DFT results

Task: estimate the the RPA on parting layers (on PBEsol's orbitals, with optB86b-vdW's spacing and relaxation) result for orthorhombic GeS (Pnma).
Answer: RPA interlayer binding energy 30.4 meV/Å^2

Task: estimate the the RPA on parting layers (on PBEsol's orbitals, with r2SCAN+rVV10's spacing and relaxation) result for O3 Sn1 Zr1 (R-3).
Answer: RPA interlayer binding energy 10.8 meV/Å^2

Q: What does the RPA on parting layers (on PBEsol's orbitals, with r2SCAN+rVV10's spacing and relaxation) give for S3 Ti1 (P21/m)?
A: The RPA interlayer binding energy is 19.6 meV/Å^2.

Task: estimate the the RPA on parting layers (on PBEsol's orbitals, with r2SCAN+D4's spacing and relaxation) result for As2 Bi4 Se3 (P-3m1).
Answer: RPA interlayer binding energy 28.2 meV/Å^2

Task: estimate the the RPA on parting layers (on PBEsol's orbitals, with r2SCAN+rVV10's spacing and relaxation) result for In2SnBr6 (P-1).
Answer: RPA interlayer binding energy 8.4 meV/Å^2

Q: What does the RPA on parting layers (on PBEsol's orbitals, with r2SCAN+rVV10's spacing and relaxation) give for LiI·H2O (Pmma)?
A: The RPA interlayer binding energy is 25.5 meV/Å^2.

Task: estimate the the RPA on parting layers (on PBEsol's orbitals, with r2SCAN+rVV10's spacing and relaxation) result for alpha-TiNBr.
Answer: RPA interlayer binding energy 13.7 meV/Å^2

Task: estimate the the RPA on parting layers (on PBEsol's orbitals, with r2SCAN+D4's spacing and relaxation) result for Al1 Ge1 Se3 (P-31m).
Answer: RPA interlayer binding energy 15.4 meV/Å^2